DFT results

[r²SCAN-D4//ωB97X-D3(BJ)] gas-phase dissociative ionization e⁻ + Ni(CO)2(CNMe) → Ni(CO)(CNMe) + CO⁺ + 2 e⁻, CNMe: methyl isocyanide (remark: not checked against measurements): 0 K thermochemical limit for the reaction = 15.61 eV
[HSE06+rVV10 on r²SCAN+rVV10 geometries] Pt adatom on a free-standing 1T-HfS2 monolayer containing a single top-layer S vacancy, adsorption from the upper side, 47 sheet atoms per supercell: energy of the highest occupied state referenced to the atom-side vacuum level = -7.02 eV, lowest unoccupied level relative to vacuum on the atom side = -4.77 eV
[DFT (r2SCAN)] wurtzite Al0.75Sc0.25N co-doped with Hf on 4.17% of cation sites and C on 4.17% of anion sites, cell and ions relaxed to zero stress, single Al34Sc12Hf2C2N46 SQS cell: longitudinal wave velocity along the c axis at constant electric displacement = 8.62 km s⁻¹
[r²SCAN+rVV10] a-InGaZnO4, reaction Ga-O + HF → Ga-F + H-O of one molecule with one Ga-O bond, at a single typical bond 1.84 Å long, where the attacked gallium has 4 Ga–O bonds and the leaving oxygen has 2 O–Ga and 2 O–In bonds, the reacting one at 104°, 121° and 135° to the others (remark: a learned potential made the glass; the molecule falls apart with no barrier; the attacked bond doesn't fully break): calculated band gap Eg of the simulation cell (Γ point, product) = 1.51 eV
[PBE0-D3(BJ)/SMD//B3LYP-D4] reaction of the silicon oxynitride model cluster Si(NH2)3-OSiH3 with HF in water to break the Si–O bond, 3 additional explicit water molecules, 1 M etchant, associative mechanism (remark: this method missed its lab check): Gibbs free energy of the reactant complex relative to the separated reactants at 25 °C = 0.3 kJ/mol, relative Gibbs energy of TS1 (Si-O bond forming and H transfer, 25 °C, separated reactants taken as zero) = 29.9 kJ/mol, Gibbs free energy of the first intermediate (adduct) relative to the separated reactants at 25 °C = -10.0 kJ/mol, G_rel of the 2nd TS (2 H transfers, T = 25 °C, zero at isolated reactants) = -13.1 kJ/mol, relative free energy at 25 °C of the adduct formed as the second intermediate, with the sum of the isolated reactants set to zero = -60.1 kJ/mol, ΔG(TS3, Si–F formation) vs. separated reactants at 25 °C = -9.5 kJ/mol
[ωB97M-V//ωB97X-D3(BJ)] gaseous TiCpF2, name: (cyclopentadienyl)difluorotitanium: Ti 3d character of the vertically ionized orbital = 82 %, Ti 4s character of the vertically ionized orbital = 8 %, contribution from outside the free atoms' occupied shells to the orbital emptied by vertical ionisation = 5 %, r.m.s. radius of the orbital that loses an electron on vertical ionisation = 1.1 Å
[r²SCAN+rVV10] amorphous SiO2 with 4.1 OH/nm², reaction Mo(CO)6 → Mo(CO)5* + CO at a full inhibitor layer of 2,2,6,6-tetramethyl-3,5-heptanedione (enol) (bound by Hthd + OH* → C11H19O2* + H2O; 1.4 per nm²), A = 1.45 nm² per cell (remark: not checked against measurements; an unconfirmed saddle; one patch of a glass that a learned potential made; the reference layer relaxed to a lower form; the slab has a lower form): ΔE‡ relative to the separated reactants = 1.19 eV, surface reaction barrier starting from the adsorbed state = 1.74 eV, ΔE‡ shift of the TS level by the inhibitor (inhibited − uninhibited, best site on each) = 0.82 eV
[DFT-PBEsol] bare Cu(111), band of the C-H stretch of CH bonded to two C and Cu (one mode per cell) at the reacting site after the step aniline → NHPh* + H* (aniline dissociates at a bond to H), 0.9 nm² cell (remark: the product may have lower forms): bond length averaged over the stretching bonds = 1.101 Å